{"formula": "the aqueous cleavage of the Si-O bond of Si(OSiH3)(OH)2-OSiH3 (a cluster model of SiO2) by NH2OH (by its O)", "case": "3 further explicit waters, etchant at 1 mol/L, associative path", "xc": "LC-ωPBE-D3(BJ)/SMD//B3LYP-D4", "remark": "this method missed its lab check", "Gibbs energy change ΔG for forming the prereaction complex from the separated reactants at 25 °C [kJ/mol]": 21.7, "ΔG_TS1 relative to the sum of the isolated reactants (Si–O bond making, T = 25 °C) [kJ/mol]": 46.2, "ΔG(INT) vs. separated reactants (adduct, 25 °C) [kJ/mol]": 38.3, "free energy of the second transition state (Si–O bond breaking) relative to the isolated reactants at 25 °C [kJ/mol]": 90.4, "Gibbs free energy change from the separated reactants to the product complex at 25 °C [kJ/mol]": 44.1}